Q: What does PET-OMat-S (machine-learned potential) give for Pb4SSe2Te (R3m)?
A: The bulk modulus is 43 GPa.

Q: What does PBE+D3(BJ) give for PtSTe (P-6m2)?
A: The calculated density is 9.584 g cm⁻³, the average nearest-neighbor distance is 2.594 Å, the a-axis lattice constant is 3.589 Å, the lattice constant c is 11.02 Å and the average Pt-site bond length (6 nearest neighbors) is 2.594 Å.

Q: What does DFT (r2SCAN) give for RuFe3Sn4 (R3)?
A: The Fermi-level density of states is 0.491 states/eV per atom, the near-E_F spin polarization is -18.72 % and the maximum local spin moment is 2.183 Bohr magnetons.

Task: estimate the DFT (LDA) result for Sc3V3N8 (P-6).
Answer: calculated direct gap E_g,dir 1.116 eV